Calculated properties

DFT-r2SCAN predicts that Y$_3$AsBi$_2$ (space group #164) (using the Y$_3$PBi$_2$ cell parameters) has a calculated band gap of 0.0 eV.

WC predicts that AlInO$_3$ (space group #160) (+1.5% uniaxial deformation along [11$\bar{2}$0]) has a calculated band gap of 2.1 eV.

DFT-PBEsol predicts that ZnAgCuPt (space group #99) has a calculated band gap of 0.0 eV.

DSH gives ZnSn$_3$O$_4$ (space group #38) a calculated band gap of 1.5 eV.

ωB97X gives half-Heusler PtHfGe a calculated band gap of 5.4 eV.

HSE06+D3(BJ) gives VN$_2$S$_6$ (space group #146) (+2.25% biaxial (0001) strain at constant perpendicular cell length) a calculated band gap of 0.0 eV.

DFT-HSE06 gives AlCuW (space group #74) a calculated band gap of 0.0 eV.

DFT-r2SCAN predicts that Zr2PdAu (space group Fm-3m) has a calculated band gap of 0.0 eV.

DFT-HSE06 gives Si$_7$C (space group #38) (-3% biaxial strain parallel to (010)) a calculated band gap of 0.0 eV.

vdW-DF2 gives SrO$_4$ (space group #15) a calculated band gap of 0.0 eV.

DFT-HSE06 gives ScB2C2 (space group I4/mcm) a calculated band gap of 0.0 eV.

DFT-HSE06 predicts that wurtzite CdO (+4.5% biaxial (10$\bar{1}$0) strain at constant perpendicular cell length) has a calculated band gap of 1.0 eV. Experiment gives CdO (Fm-3m) an optical gap of 2.3 eV (undoped).

DFT-r2SCAN gives RuMo (space group #51) a calculated band gap of 0.0 eV. In experiments on Mo0.5Ru0.5 (alloy), the band gap is 0 eV (a metal, no gap).

DFT-PBEsol predicts that PtCaP (space group #187) has a calculated band gap of 0.0 eV.

DFT-PBEsol gives PdCoSi$_4$ (space group #166) a calculated band gap of 0.0 eV.

DD-r²SCANH predicts that CaPb2SnTe4 (space group P2/m) (-1.2% uniaxial strain along [001]) has a calculated band gap of 0.9 eV.